Computed values

| Formula | Symmetry | Case | Functional | Result |
|---|---|---|---|---|
| LiNi7O8 | Fm-3m | - | r2SCAN+DMFT at 600 K, paramagnetic, with an assumed rate for phonons | ρ_DMFT(600 K) 380 μΩ·cm |
| KBa2CrNbReO9 | P3m1 | double counting: following, bands: r2scan, kelvin: 600 | r2SCAN+DMFT at 600 K, paramagnetic, with an assumed rate for phonons | ρ_DMFT(600 K) 349 μΩ·cm |
| FeNiB2 | I41md | double counting: fixed, bands: r2scan, kelvin: 600 | r2SCAN+DMFT at 600 K with a fixed double counting, paramagnetic, with an assumed rate for phonons | ρ_DMFT(600 K) 154 μΩ·cm |
| Mn4FeGe3N8 | P-4 | double counting: fixed, bands: r2scan, kelvin: 600 | r2SCAN+DMFT at 600 K with a fixed double counting, paramagnetic, with an assumed rate for phonons | ρ_DMFT(600 K) 691 μΩ·cm; paramagnetic DMFT Seebeck coefficient at 600 K -9 μV K⁻¹ |
| Ruddlesden–Popper bilayer strontium ruthenate | Ccce | - | r2SCAN+DMFT at 600 K, paramagnetic, with an assumed rate for phonons | ρ_DMFT(600 K) 323 μΩ·cm |
| Li3Mn3Sn2 | Pn-3m | double counting: fixed, bands: r2scan, kelvin: 600 | r2SCAN+DMFT at 600 K with a fixed double counting, paramagnetic, with an assumed rate for phonons | ρ_DMFT(600 K) 544 μΩ·cm; paramagnetic DMFT Seebeck coefficient at 600 K -29 μV K⁻¹ |
| Mg2MnTi3O8 | P213 | double counting: following, bands: pbesol, kelvin: 600 | PBEsol+DMFT at 600 K, paramagnetic, with an assumed rate for phonons | ρ_DMFT(600 K) 825 μΩ·cm; S (DMFT, 600 K) -39 μV K⁻¹ |